formula; space group; case; theory; Bader charge of the Sb atom (defect charge +2) [e]; Bader charge of the Sb atom (defect charge +1) [e]; Bader charge of the Sb atom (defect charge 0) [e]; Bader charge of the Sb atom (defect charge -1) [e]
ordered In0.5Al0.5P; P-4m2; antimony atom occupying an indium lattice site; r²SCAN; 0.87; 0.79; 0.75; 0.50